Compound	Space group	Case	Theory	Remark	Result
monoclinic GaAl$_{3}$N$_{2}$P$_{2}$	Cm, monoclinic	-	r²SCAN	-	minimum interatomic distance 1.889 angstrom
monoclinic Mg$_{2}$Cd$_{5}$Se$_{2}$Te$_{5}$	Cm, monoclinic	neutral Se monovacancy (V$_\text{Se}$) (next to 1 Cd and 3 Mg), 42-atom supercell	HSE06	-	theoretical widest gap in the density of states around E$_{F}$ 1.677 eV; theoretical highest occupied to lowest unoccupied eigenvalue gap 1.677 eV
hexagonal Y$_{4}$InSnC$_{2}$	P$\bar{6}$m2, hexagonal	Si at the In position (Si$_\text{In}$), on 1 of 4 sublattice sites	r²SCAN	doubtful: the result may have an error that comes from the set-up or the analysis	doped-site bond distance d$_{avg}$, averaged over the 12 nearest neighbours 3.500 angstrom
hexagonal V$_{2}$RhC	P6$_{3}$/mmc, hexagonal	(11$\bar{2}$0) surface, t$_{film}$ = 5.7 Å	HSE06	-	theoretical electronic band gap 0.0 eV
tetragonal Ni$_{8}$In$_{2}$P	P4/mmm, tetragonal	S at the P position (S$_\text{P}$), on 1 of 4 sublattice sites	r²SCAN	-	cell parameter a 3.661 angstrom; lattice parameter c 10.10 angstrom; doped-site bond distance d$_{avg}$, averaged over the 8 nearest neighbours 2.223 angstrom; ΔV$_{atom}$/V$_{atom}$ -0.006 %
cubic CsRbNaYCl$_{6}$	F$\bar{4}$3m, cubic	-	SevenNet-0 (machine-learned potential)	-	formation enthalpy -2.2 eV per atom
trigonal Hf$_{3}$MoC$_{2}$Si$_{2}$	P3m1, trigonal	neutral Hf monovacancy (V$_\text{Hf}$) (site 3 of 3), 32-atom supercell	r²SCAN	-	density of states N(E) averaged over approximately E$_{F}$ ± 0.4 eV 0.377 states/eV per atom
marcasite-type nickel diselenide	Pnnm, orthorhombic	Cu at the Ni position (Cu$_\text{Ni}$), on 1 of 8 sublattice sites	PBEsol	-	energy of substitution 0.6 eV
PtCu6	I4/mmm	(101) surface, 8.0 Å film	HSE06	-	workfunction 4.4 eV
orthorhombic Sc$_{3}$RhNi$_{2}$SiGe$_{2}$	Amm2, orthorhombic	-	r²SCAN	-	reflectance (589 nm) 45.57 %; refractive index at a wavelength of 589 nm 3.298; Im(ñ) at 589 nm 2.401; refractive index at a wavelength of 193 nm 1.688; Im(ñ) at 193 nm 2.047
HfTaNb	P3m1	(11-20) surface, 7.0 Å film	PBEsol	-	surface formation energy 2.2 J m-2
Cd2Zn2S3Se	Amm2	In substituting for Zn, 1 in 8	r²SCAN	-	theoretical widest gap in the density of states around E$_{F}$ 1.293 eV; theoretical highest occupied to lowest unoccupied eigenvalue gap 0.000 eV